First-principles data

With HSE, we obtain for AlCr₄Se₈ [F4̄3m, No. 216] a theoretical energy band gap of 0.00 eV. With r²SCAN, we obtain for the (061) NdMg₄Ga₂ surface [Cmmm, No. 65] a work function of 3.45 eV. With r2SCAN+DMFT at 1200 K with a fixed double counting, we obtain for Fe3Al [Fm-3m] (double counting: fixed, bands: r2scan, kelvin: 1200) a relative change in resistivity for a tenfold reduction in the assumed scattering rate of 1 %, a paramagnetic PF (DMFT, 1200 K) of 2.9 μW/(cm K²) and a paramagnetic DMFT electronic thermal conductivity at 1200 K of 16.4 W m-1 K-1. Calculations on Ni₂V₄O₉ [Cc, No. 9] with harmonic phonons in HSE06 (with PBEsol+U's Born charges) yield an average phonon frequency (HSE06) of 384 cm-1, a harmonic ZPVE at the HSE06 level of 71.4 meV atom⁻¹, a phonon ω_min over cell-doubling q (HSE06, < 0 if imaginary) of 53 cm-1, a HSE06 maximum phonon frequency ω_max of 837 cm-1, a HSE06 mean force constant of O of 218 N/m and an average O phonon frequency (HSE06) of 455 cm-1. Calculations on CdInSbTe [Pmn21] with r²SCAN yield a bulk modulus B of 41 GPa. With r2SCAN+rVV10, we obtain for SrBiS₂F [P4/nmm, No. 129] a magnetic moment per atom of 0.00 μB per atom. Calculations on the (110) NiIr₃ surface [I4/mmm, No. 139] with r2SCAN+rVV10 yield a work function of 5.02 eV. With r²SCAN, we obtain for the (100) HoIrSi₂ surface [Cmcm, No. 63] a work function of 4.27 eV.